r²SCAN+U+rVV10 run on CuPd(HCO3)(NO3)3 (P21, No. 4) finished: heat of formation = -0.62 eV per atom
r²SCAN run on ScHfGe4 (C2/m) finished: heat of formation = -0.55 eV per atom
r²SCAN+rVV10 run on Be15Pd2Nb2 (R-3m, No. 166) finished: heat of formation = -0.24 eV per atom
r²SCAN+rVV10 run on Bi2Zr3Mg (P-4m2, No. 115) finished: heat of formation = -0.30 eV per atom